{"compound": "PtMo15O47", "space_group": "P1, triclinic", "method": "DFT (r2SCAN)", "total magnetic moment per atom [μB per atom]": 0.00}
{"compound": "Ir4BeB2P", "space_group": "I4/mcm, tetragonal", "method": "DFT (PBEsol)", "total magnetic moment per atom [μB per atom]": 0.00}